Calculated properties

DFT (r2SCAN) run on orthorhombic GeS in Pnma, #62, temperature: 300, carriers: holes, doping: 19 finished: mobility of holes at 300 K by AMSET along the second-best axis = 24 cm²/(V s), share of polar phonons in the pure crystal's scattering of holes at 300 K = 94 %, rate at which polar phonons scatter holes in the pure crystal at 300 K = 51.2 per ps, mobility with 10¹⁹ holes per cm³ at 300 K by AMSET = 30 cm²/(V s), conductivity with 10¹⁹ holes per cm³ at 300 K by AMSET = 48 S/cm, peak power factor with holes at 300 K by AMSET along the best axis = 14.4 μW/(cm K²)
DFT (r2SCAN) run on AgAuSc₂O₄ in P2/m, #10, temperature: 300, carriers: holes, doping: 19 finished: mobility of holes at 300 K by AMSET along the second-best axis = 55 cm²/(V s), share of polar phonons in the pure crystal's scattering of holes at 300 K = 91 %, rate at which polar phonons scatter holes in the pure crystal at 300 K = 33.0 per ps, mobility with 10¹⁹ holes per cm³ at 300 K by AMSET = 56 cm²/(V s), conductivity with 10¹⁹ holes per cm³ at 300 K by AMSET = 90 S/cm, ratio of the best axis's peak power factor with holes at 300 K by AMSET to the worst axis's at that doping = 10.3